Simulation summary

Within PBE+D3, AlGaIn₂O₆ (space group P6̄m2, No. 187) is found to have a hole effective mass (harmonic mean over directions) of 1.841 mₑ.
TiZrBa<sub>2</sub>O<sub>6</sub> (space group No. 25) (+1.5% uniaxial strain along [001]) was studied in GGA-PBEsol (remark: doubtful), where its hole effective mass (harmonic mean over directions) equals 1.314 mₑ.
Sn<sub>2</sub>ZnMgO<sub>6</sub> (space group No. 8) was studied in GGA-PBE (remark: doubtful), where its hole effective mass (harmonic mean over directions) equals 5.162 mₑ.
Within PW91, HfSn<sub>2</sub>TiO<sub>8</sub> (space group No. 2) is found to have a hole effective mass (harmonic mean over directions) of 1.800 mₑ.
Sn<sub>2</sub>CdMgO<sub>6</sub> (space group No. 146) (at 16 GPa) was studied in MS2, where its hole effective mass (harmonic mean over directions) equals 2.155 mₑ.
Ga<sub>4</sub>InP<sub>2</sub>As<sub>3</sub> (space group No. 160) was studied in GGA-PBEsol, where its hole effective mass (harmonic mean over directions) equals 0.101 mₑ.
ScInCu<sub>2</sub>O<sub>4</sub> (space group No. 164) was studied in PW91 (remark: doubtful), where its hole effective mass (harmonic mean over directions) equals 2.021 mₑ.
Al<sub>3</sub>PAsSb (space group No. 156) was studied in GGA-PBEsol, where its hole effective mass (harmonic mean over directions) equals 0.246 mₑ, its Hill shear modulus equals 36.39 GPa, its Hill-averaged Young's modulus equals 92.60 GPa, its elastic stiffness constant C<sub>11</sub> equals 122.3 GPa and its elastic stiffness constant C<sub>12</sub> equals 42.44 GPa.
Within GGA-PBE, Al<sub>7</sub>P<sub>3</sub>As<sub>4</sub> (space group No. 5) is found to have a hole effective mass (harmonic mean over directions) of 0.284 mₑ.
NbBiPb<sub>2</sub>O<sub>6</sub> (space group No. 25) (on the lattice of Ba2BiNbO6) was studied in revTPSS (remark: doubtful), where its hole effective mass (harmonic mean over directions) equals 1.362 mₑ.
GaInS<sub>2</sub> (space group No. 160) was studied in PBE+D3, where its hole effective mass (harmonic mean over directions) equals 0.302 mₑ, its Hill shear modulus equals 19.97 GPa, its Hill-averaged Young's modulus equals 49.53 GPa, its elastic stiffness constant C<sub>11</sub> equals 88.64 GPa and its elastic stiffness constant C<sub>12</sub> equals 26.17 GPa.
Within PBE+D3(BJ), a 2D slab of BiSbSeTe<sub>2</sub> is found to have a hole effective mass (harmonic mean over directions) of 0.283 mₑ.